DFT results

At the r2SCAN0 level, Fr3RbCu4 (Pmmm) (+1% biaxial strain in the (001) plane) shows a volume of 42.9 Å³ per atom.
According to MS-B86bl, orthorhombic CdO5RhSr2 (Immm) (biaxially strained by -2.25% in the (001) plane) has a density of states within about 0.2 eV of the Fermi level of 0.205 states/eV per atom.
According to mTASK, orthorhombic AgCuO4Sb2 (Pmn2_1) has a calculated smallest direct gap of 0.389 eV.
According to HSE12, monoclinic Ag2Se3SnTeZn (Cm) has a volume of 27.8 Å³ per atom.
At the MACE-MPA-0 (machine-learned potential) level, SC16 AsGa (Pa-3) (+1% strain applied along the [110] axis) shows an energy relative to the unstrained cell of 0.545 meV/atom and a uniaxial stress, positive in tension of 0.793 GPa.
According to hybrid DFT (HSE06), MnRhNiZn (Pmmm) has a density of states within about 0.2 eV of the Fermi level of 0.252 states/eV per atom, a spin polarisation near the Fermi level of -20.23 % and a largest spin moment on one atom of 4.125 μB.
At the LAK level, WHfSi3C5 (P3m1) shows a calculated band gap of 0.00 eV.
At the DFT (PBEsol) level, Ta2VFe3 (R-3m) (+4.5% biaxial strain in the (0001) plane) shows a strain normal to the (0001) plane of -4.298 %.
According to DFT (r2SCAN), high tridymite (O2Si) (shear strain of +0.75% between the [11-20] and [0001] directions) has an energy relative to the unstrained cell of 0.189 meV/atom and a shear stress of 0.370 GPa.
According to DFT (PBEsol), trigonal MgSeTe3Zn3 (P3m1) (same cell size and shape as MgCd3SeTe3) has a mean electron effective mass of 0.06 electron masses.
According to hybrid DFT (HSE06), orthorhombic FeMn5 (Amm2) has a volume of 10.0 Å³ per atom.
According to DFT (r2SCAN), monoclinic Al2Ba3GaIr3Sr3 (Cm) has a volume of 35.1 Å³ per atom.
At the B3PW91 level, CsBe4As3 (P4/mmm) (-3% uniaxial strain along [001]) shows a calculated smallest direct gap of 1.729 eV.
According to DFT (PBEsol), cubic AlCu4 (P2_13) (biaxially strained by +2% in the (110) plane) (remark: doubtful) has a density of states within about 0.4 eV of the Fermi level of 0.307 states/eV per atom.
At the MACE-MPA-0 (machine-learned potential) level, tetragonal Fe2Ga2Ir2TaZr (P-4m2) shows a shear modulus (Hill average) of 66.01 GPa, a Young's modulus (Hill average) of 178.3 GPa, an elastic constant C11 of 314.3 GPa, an elastic constant C12 of 112.6 GPa, an elastic constant C13 of 176.7 GPa and an elastic constant C33 of 227.8 GPa.
According to DFT (r2SCAN), trigonal O9Sr3Ta2Ti (P-3m1) has an elastic constant C33 of 297.9 GPa, an elastic constant C44 of 118.5 GPa, a Poisson's ratio (Hill average) of 0.274, a longitudinal speed of sound in a polycrystal of 6.742 km/s, a transverse speed of sound in a polycrystal of 3.764 km/s and an elastic Debye temperature of 533.9 K.
At the SevenNet-0 (machine-learned potential) level, tetragonal FeGa2Ir3 (P4/mmm) shows an elastic constant C11 of 263.7 GPa, an elastic constant C12 of 265.5 GPa, an elastic constant C13 of 210.3 GPa, an elastic constant C33 of 295.4 GPa and an elastic constant C44 of 48.87 GPa.
According to MS-PBEl, trigonal Se6V2Zr (P-31m) has a density of states within about 0.2 eV of the Fermi level of 0.513 states/eV per atom, a spin polarisation near the Fermi level of 80.28 % and a largest spin moment on one atom of 1.374 μB.
According to DFT (PBEsol), hexagonal FHOSr (P6_3mc) has a mean electron effective mass of 0.48 electron masses.
According to LAK, tetragonal FeIn5Yb (P4/mmm) (remark: not the ground state; 4f moments left out) has a density of states within about 0.2 eV of the Fermi level of 0.436 states/eV per atom, a spin polarisation near the Fermi level of -24.38 % and a largest spin moment on one atom of 2.995 μB.
According to DFT (r2SCAN), orthorhombic Au3Sn (Pmmn) has a bulk modulus of 101 GPa.
At the mBEEF level, tetragonal Al2Te3 (I4_1md) shows a volume of 36.6 Å³ per atom.
According to DFT (PBEsol), Ag4InGa (Cmcm) (-1.5% biaxial strain in the (100) plane) has a density of states within about 0.4 eV of the Fermi level of 0.228 states/eV per atom, an energy relative to the unstrained cell of 4.702 meV/atom and a mean in-plane stress, positive in tension of -2.930 GPa.
At the DFT (r2SCAN) level, monoclinic Ag3CoNi2Pt6 (Pm) (remark: doubtful) shows a formation energy of 0.00 eV per atom.